We ran harmonic transition-state theory on RPBE//rev-vdW-DF2 on the reaction HCOOH* + O* → HCOO* + OH* on the Ru(0001) surface and found that its log10 of the forward rate coefficient in s⁻¹ per surface site at 200 °C, for unit coverages of the reactants is 9.4, its log10 of the forward rate coefficient in s⁻¹ per surface site at 300 °C, for unit coverages of the reactants is 10.0, its log10 of the forward rate coefficient in s⁻¹ per surface site at 400 °C, for unit coverages of the reactants is 10.5 and its log10(k_rev/s⁻¹) at 300 °C, per site at unit coverages is 8.6. When CH₂NH₂* → CHNH₂* + H* on Mo(321) is calculated with harmonic transition-state theory on RPBE//rev-vdW-DF2, the decadic logarithm of the forward rate coefficient in s⁻¹ at 200 °C is 3.0, the decadic logarithm of the forward rate coefficient in s⁻¹ at 300 °C is 4.7, the decadic logarithm of the forward rate coefficient in s⁻¹ at 400 °C is 5.8 and the log10(k_rev/s⁻¹) at 300 °C, per site at unit coverages is 3.1.